## Rh(100) with adsorbed CH2F2
rev-vdW-DF2 results
fluorine–carbon bond length in the adsorbate: 1.38 Å
carbon–hydrogen bond length in the adsorbate: 1.10 Å